Simulation summary

DFT-PBE predicts that the (11$\bar{2}$0) surface of trigonal In$_3$PAs$_2$ (space group P3m1) (t$_{film}$ = 8.5 Å) (remark: doubtful: it includes the strain energy of another functional's geometry) has a surface formation energy of 0.46 J m-2.
DFT-r2SCAN gives the (001) surface of monoclinic HfO2 (space group P21/c) (5.3 Å film) (remark: doubtful: it includes the strain energy of another functional's geometry) a surface formation energy of 1.48 J m-2.
MACE-MPA-0 (machine-learned potential) gives the (110) surface of orthorhombic AlGaTaSc (space group Pmm2) (t$_{film}$ = 9.4 Å) a surface formation energy of 1.41 J m-2.
DFT-PBEsol predicts that the (110) surface of zinc-blende cadmium selenide (space group F$\bar{4}$3m) (t$_{film}$ = 6.6 Å) (remark: doubtful: it includes the strain energy of another functional's geometry) has a surface formation energy of 0.37 J m-2.
DFT-r2SCAN predicts that the (001) surface of monoclinic PtRuGeSi (space group P2$_1$) (t$_{film}$ = 14.8 Å) has a surface formation energy of 1.62 J m-2.
DFT-PBE gives the (001) surface of orthorhombic TiHfN$_2$ (space group Pmmn) (t$_{film}$ = 6.2 Å) a surface formation energy of 2.71 J m-2.
DFT-PBEsol gives the (11-20) surface plane of GaVC2 (gallium vanadium carbide) (space group R3m) (6.6 Å film) a surface formation energy of 1.98 J m-2.
MACE-MPA-0 (machine-learned potential) predicts that the (11$\bar{2}$0) surface of rhombohedral ZnSiSe$_3$ (space group R3c) (t$_{film}$ = 9.7 Å) (remark: doubtful: the cells may differ in a second way, such as a distortion that only some of them made, so their differences needn't come from the stated change) has a surface formation energy of -0.64 J m-2.
PBE+D3 predicts that the (111) surface of fluorite-type lutetium dihydride (space group Fm$\bar{3}$m) (t$_{film}$ = 14.5 Å) (remark: doubtful: it includes the strain energy of another functional's geometry) has a surface formation energy of 1.24 J m-2.
revPBE predicts that the (10$\bar{1}$0) surface of wurtzite boron nitride (t$_{film}$ = 4.4 Å) (remark: doubtful: it includes the strain energy of another functional's geometry) has a surface formation energy of -0.67 J m-2.
PET-OMat-S (machine-learned potential) gives the (0001) surface of rhombohedral titanium(III) oxide (space group R$\bar{3}$c) (t$_{film}$ = 4.6 Å) a surface formation energy of 1.09 J m-2.
MACE-MPA-0 (machine-learned potential) predicts that the (10$\bar{1}$0) surface of epsilon-tantalum nitride (space group P$\bar{6}$2m) (t$_{film}$ = 10.6 Å) has a surface formation energy of 2.67 J m-2.
MEAM (force field) predicts that the (11$\bar{2}$0) surface of hexagonal Co$_5$Fe (space group P$\bar{6}$m2) (t$_{film}$ = 7.4 Å) has a surface formation energy of 2.14 J m-2.
DFT-r2SCAN predicts that the (110) surface of tetragonal CdZnO$_2$ (space group P4/mmm) (t$_{film}$ = 4.5 Å) has a surface formation energy of 0.65 J m-2.
DFT-r2SCAN gives the (10-10) surface of CdZn2Se3 (space group P63mc) (10.6 Å film) a surface formation energy of 0.32 J m-2.
PBEsol+D3(BJ) gives the (111) surface of LaIn3 (space group Pm-3m) (5.4 Å film) (remark: doubtful: it includes the strain energy of another functional's geometry) a surface formation energy of 1.21 J m-2.